First-principles data

1. Au2Cs5IO (#71): r2SCAN+rVV10 volume 43.3 Å³ per atom
2. HoInSe2 (#166): r2SCAN+rVV10 volume 27.6 Å³ per atom
3. Al7GeY12 (#140): DFT (r2SCAN) volume 26.3 Å³ per atom
4. AuFe2NNi (#123): DFT (r2SCAN) volume 11.7 Å³ per atom
5. MnRu5V4 (#123): DFT (r2SCAN) volume 13.5 Å³ per atom
6. YGaSe2 (R-3m): r2SCAN+rVV10 volume 26.0 Å³ per atom
7. Am3FeO6 (#36): r2SCAN+U volume 14.5 Å³ per atom
8. ScIn2Al (P4/mmm): DFT (r2SCAN) volume 20.7 Å³ per atom
9. GaPd5Pt6 (#71): DFT (r2SCAN) volume 15.0 Å³ per atom
10. C17H17FO2 (#2): r2SCAN+rVV10 volume 8.7 Å³ per atom
11. Cr3NiB6 (Amm2): DFT (r2SCAN) volume 8.0 Å³ per atom
12. C19H12BrN (#2): r2SCAN+rVV10 volume 9.9 Å³ per atom